Task: estimate the DFT (PBEsol) result for Rb6TeSe5 (space group P31m).
Answer: electron effective mass m* 0.26 m0

Q: What does r2SCAN+D4 give for a nanosheet of ZnCaAsCl (space group R-3m) (number of layers: 2)?
A: The electron effective mass m* is 0.11 m0.

Q: What does PBEsol+D3(BJ) give for a nanosheet of cadmium chloride (space group R-3m) (number of layers: 5)?
A: The electron effective mass m* is 0.62 m0.

Task: estimate the r2SCAN+rVV10 result for GaCoTaLi (space group F-43m).
Answer: electron effective mass m* 3.16 m0

Q: What does WC give for Zn4SiGeO8 (space group I-4)?
A: The electron effective mass m* is 0.29 m0.

Task: estimate the DFT (r2SCAN) result for GaB4As5 (space group Imm2) (remark: doubtful).
Answer: electron effective mass m* 0.29 m0

Q: What does DFT-LDA give for SnMg2SiP4 (space group I-4)?
A: The electron effective mass m* is 0.51 m0.

Q: What does rVV10 give for a nanosheet of InGeTe3 (space group P-31m) (number of layers: 2)?
A: The electron effective mass m* is 0.07 m0.

Q: What does DFT (r2SCAN) give for KCs5S6 (space group Amm2)?
A: The electron effective mass m* is 0.58 m0.

Task: estimate the DFT (r2SCAN) result for Ag3LiCl4 (space group I-42m).
Answer: electron effective mass m* 0.39 m0

Q: What does PBEsol+D3 give for Ga2GeS (space group I-42d)?
A: The electron effective mass m* is 0.06 m0.

Task: estimate the rev-vdW-DF2 result for Ga6InAlTe6Se2 (space group Cm) (remark: doubtful: the gap is so narrow that the bands may be inverted).
Answer: electron effective mass m* 0.31 m0

Task: estimate the DFT (r2SCAN) result for Sr2TiPtO6 (space group I4/m) (remark: doubtful).
Answer: electron effective mass m* 0.39 m0

Task: estimate the DFT (PBEsol) result for GaCd2CuTe4 (space group I-42m).
Answer: electron effective mass m* 0.04 m0

Q: What does r2SCAN+D3(BJ) give for Na2ScO6I (space group R-3)?
A: The electron effective mass m* is 0.71 m0.

Q: What does DFT (r2SCAN) give for RbCdSbBr2Cl4 (space group C2) (remark: doubtful)?
A: The electron effective mass m* is 1.31 m0.